Computed values

RbTlSiSe3 [P1] was studied in DFT (PBEsol), where its formation energy equals -0.70 eV atom⁻¹. Within r2SCAN meta-GGA, ordered In₀.₅Ga₀.₅P₀.₅As₀.₅ [P3m1] is found to have a formation energy of -0.39 eV atom⁻¹. Within r2SCAN+rVV10, Zr₃SeS [Cmcm] is found to have a formation energy of -1.35 eV atom⁻¹. AlB₂AsPSb [Cm] was studied in r2SCAN meta-GGA, where its formation energy equals -0.01 eV atom⁻¹. Within PET-OMat-S (machine-learned potential), BaMn2Sn2 [I4/mmm] is found to have a formation energy of -0.15 eV atom⁻¹. Within r2SCAN+D3(BJ), AgLa₂ [P4/mmm] is found to have a formation energy of -0.15 eV atom⁻¹. Within r2SCAN+SOC, chalcopyrite CuGaS₂ is found to have a formation energy of -0.73 eV atom⁻¹. Within r2SCAN+SOC, BaHfS3 [R-3c] (remark: doubtful: it includes the strain energy of another functional's geometry) is found to have a formation energy of -2.15 eV atom⁻¹. Within PET-MAD-S 1.6 (machine-learned potential), InGaS₂Te [Cc] is found to have a formation energy of -0.70 eV atom⁻¹. Within DFT (PBEsol), IrSnS [P21/c] is found to have a formation energy of -0.52 eV atom⁻¹. Within DFT (PBEsol), WNi2 [Cmcm] is found to have a formation energy of -0.11 eV atom⁻¹. Ti3Pt3Ge2Si [P3m1] was studied in r2SCAN meta-GGA, where its formation energy equals -1.01 eV atom⁻¹. Within r2SCAN meta-GGA, Ti₃AgN₂ [P6₃/mmc] is found to have a formation energy of -1.32 eV atom⁻¹. TiIr2In [P4/mmm] was studied in DFT-LDA, where its formation energy equals -0.49 eV atom⁻¹. Within HSE06 hybrid DFT, YNiHgGe₂ [I-4m2] is found to have a formation energy of -0.38 eV atom⁻¹. RbNaPtF₆ [P312] was studied in SevenNet-0 (machine-learned potential), where its formation energy equals -2.08 eV atom⁻¹. Within HSE06 hybrid DFT, PbSnSeTe [C2/m] is found to have a formation energy of -0.42 eV atom⁻¹. Within BEEF-vdW, Y₃AlO [Pm-3m] is found to have a formation energy of -1.39 eV atom⁻¹. MgPbPAs [I2₁2₁2₁] was studied in PET-MAD-S 1.6 (machine-learned potential), where its formation energy equals -0.23 eV atom⁻¹. Na₂MgSbH [P4/mmm] was studied in PET-MAD-S 1.6 (machine-learned potential), where its formation energy equals -0.40 eV atom⁻¹. Within r2SCAN+rVV10+SOC, ordered Mg₀.₄Zn₀.₆S₀.₄Se₀.₆ [R3m] (remark: doubtful: it includes the strain energy of another functional's geometry) is found to have a formation energy of -1.14 eV atom⁻¹. RbCa2Cl5 [Immm] was studied in r2SCAN+D3(BJ), where its formation energy equals -2.69 eV atom⁻¹. Pb₂CaBiBr₂Cl [P4/mmm] was studied in DFT-LDA, where its formation energy equals -1.03 eV atom⁻¹. ordered Rh₂Ga₀.₅Al₀.₅Sn [Pmmm] was studied in BLYP (remark: doubtful: it includes the strain energy of another functional's geometry), where its formation energy equals -0.31 eV atom⁻¹. Cd₃S₂Se [Pmn2₁] was studied in r2SCAN meta-GGA, where its formation energy equals -0.80 eV atom⁻¹. Ta2Au [P4/nmm] was studied in DFT (PBEsol), where its formation energy equals -0.14 eV atom⁻¹. Within DFT (PBEsol), Ga2SiSe [I-42d] is found to have a formation energy of -0.23 eV atom⁻¹. Within HSE06 hybrid DFT, Sn8CSi [I-4] is found to have a formation energy of 0.28 eV atom⁻¹. AgZnAsS4 [I-4] was studied in DFT (PBEsol), where its formation energy equals -0.26 eV atom⁻¹. Within rMS-RPBEl, Fe2P2O7 [C2/m] (remark: doubtful: it includes the strain energy of another functional's geometry) is found to have a formation energy of -1.66 eV atom⁻¹. Within DFT (PBEsol), V4B2SnGe [P-6m2] is found to have a formation energy of -0.37 eV atom⁻¹. Within PET-OMAD-S (machine-learned potential), In₄Al₂PBi₅ [P3m1] is found to have a formation energy of 0.08 eV atom⁻¹.